Nb2Ni2Zn in P4/mbm | r2SCAN | mean interband ε2 from 800 to 2500 nm: 40
Zr3PdPt2In2Al in Amm2 | r2SCAN | mean interband ε2 from 800 to 2500 nm: 25
SnTeZr in P4/nmm | r2SCAN | mean interband ε2 from 800 to 2500 nm: 10
ScZrMnCo3 in R3m | r2SCAN | mean interband ε2 from 800 to 2500 nm: 44
Al$_{5}$Mo in P6$_{3}$22 | r2SCAN | mean interband ε2 from 800 to 2500 nm: 17
AuCu$_{2}$Ni in P4/mmm | r2SCAN | mean interband ε2 from 800 to 2500 nm: 40
AuCuZr$_{2}$ in Pmma | r2SCAN | mean interband ε2 from 800 to 2500 nm: 20
GaMn$_{2}$Ti$_{5}$ in I4/mmm | r2SCAN | mean interband ε2 from 800 to 2500 nm: 35
B$_{2}$STa$_{3}$ in P6$_{3}$/mmc | r2SCAN | mean interband ε2 from 800 to 2500 nm: 36
IrSn$_{2}$SrZn in P4/nmm | r2SCAN | mean interband ε2 from 800 to 2500 nm: 26
AlLuSi in Cmcm | r2SCAN | mean interband ε2 from 800 to 2500 nm: 24
Ge$_{4}$La$_{3}$Zn$_{4}$ in C2/m | r2SCAN | mean interband ε2 from 800 to 2500 nm: 25